formula	symmetry	functional	result
tetragonal Zn₄Ge₃Se₁₀	No. 122	r2SCAN+rVV10	density 5.10 g/cm³; energy above competing phases 10 meV/atom
cubic La₃Tm	No. 221	r2SCAN, at 300 K with vibrations	volume at 300 K with vibrations by r2SCAN 35.57 Å³ per atom
orthorhombic CsRb₂Ta₃O₆(BO₃)₂(011) slab	No. 38	r²SCAN	surface energy 1.04 J/m²
orthorhombic La₂MgO₄	No. 55	r²SCAN	shear modulus 49 GPa; Young's modulus 129 GPa